t-Hf0.5Zr0.5O2 (001) slab in vacuum (P42/nmc, 2 cation layers), hafnium and zirconium occupying alternate planes, nothing adsorbed, symmetry not allowed to lower, indexed using cell edges of 3.6, 3.6 and 5.2 Å / r2SCAN+rVV10 (remark: not checked against measurements; keeps its phase only while its symmetry is held) / effective coordination number in cation layer 1 from the surface, averaged over both faces 4.5
vacuum-separated ZrO2 (010) slab containing 6 cation planes and constructed from the non-centrosymmetric orthorhombic structure (space group Pca2_1), polar axis along c, 2 NH3 adsorbed on each surface per 27 Å² cell / r2SCAN+rVV10 (remark: not checked against measurements) / effective coordination number in cation layer 1 from the surface, averaged over both faces 6.7 / effective coordination number in cation layer 2 from the surface, averaged over both faces 6.8 / effective coordination number in cation layer 3 from the surface, averaged over both faces 6.8